arsenic incorporated in the film on the silicon site surrounded by 4 titanium and 1 silicon atoms (site 1) in sample 1 of silicon contacted with amorphous Ti0.50Si0.50
functional: HSE06 with spin–orbit coupling
segregation energy from the bulk: -1.15 eV
shift of the electron barrier: 0.002 eV

As dopant occupying Si site 1 in layer 1 of an amorphous Ti0.33(Si,Ge)0.67 contact to Si0.5Ge0.5 (2 Ge and 2 Si nearest neighbors, sample 2)
functional: a tunnelling model on HSE06 with spin–orbit coupling
log10 of the contact resistivity in Ω cm²: -8.85